Computed values

According to rev-vdW-DF2, MoO₂Br₂* + SiCl₃* → MoO₂Br* + SiBrCl₃* on tetragonal MoSi₂(112) (Si termination) (remark: this method missed its lab check; further bonds break past the saddle) has a ΔE‡ from the separately adsorbed reactants of 0.82 eV.
According to rev-vdW-DF2, the MoH* + H* → Mo* + H₂* step on the Si-terminated (110) facet of Mo₃Si (remark: this method missed its lab check; the saddle is only one stage's, and another may be higher; DFT didn't follow the whole path) has a ΔE‡ from the separately adsorbed reactants of 0.93 eV.
According to r²SCAN+rVV10//rev-vdW-DF2, CH₃* + O* → CH₂* + OH* on Pt(111) (remark: the same calculation in rev-vdW-DF2 missed its lab check) has a ΔE‡ from the separately adsorbed reactants of 1.60 eV.
At the r²SCAN+rVV10//rev-vdW-DF2 level, the elementary step NH* + O* → OH* + N* on NiSi₂(111) with Si termination (remark: the same calculation in rev-vdW-DF2 missed its lab check; a lower minimum lies just before the saddle; the top lies below the separated reactants or products) shows a ΔE‡ from the separately adsorbed reactants of -0.16 eV.
At the optB88-vdW//rev-vdW-DF2 level, the step BH₃* + F* → BH₂* + HF* on Mo(110) with a preadsorbed F coverage of 10.7 nm⁻² (surface cell area 1.12 nm²) (remark: the same calculation in rev-vdW-DF2 missed its lab check on clean surfaces' barriers; the layer rearranges into a higher form than its reference, and a lower one may exist; the layer has a lower arrangement that the search missed) shows a ΔE‡ from the separately adsorbed reactants of 1.80 eV.
At the r²SCAN+rVV10//rev-vdW-DF2 level, CH₃C(CH₂)(O)C(CH)CH₂* + O* → CH₃C(CH)(O)C(CH)CH₂* + OH* on Ru(10-11) (remark: the same calculation in rev-vdW-DF2 missed its lab check) shows a ΔE‡ from the separately adsorbed reactants of 1.72 eV.
At the r²SCAN+rVV10//rev-vdW-DF2 level, the reaction Ti(C2H5)(CH3)Cl2* + H* → Ti(CH3)Cl2* + C2H6* on Al-terminated γ-TiAl(110) (remark: the same calculation in rev-vdW-DF2 missed its lab check; a much lower path may exist; the slab's lower magnetic state isn't used) shows a ΔE‡ from the separately adsorbed reactants of 1.47 eV.
According to r²SCAN+rVV10//rev-vdW-DF2, the reaction WBr5* + SiCl3* → WBr4* + SiBrCl3* on Si-terminated tetragonal WSi2(112) (remark: the same calculation in rev-vdW-DF2 missed its lab check; further bonds break past the saddle) has a ΔE‡ from the separately adsorbed reactants of 1.32 eV.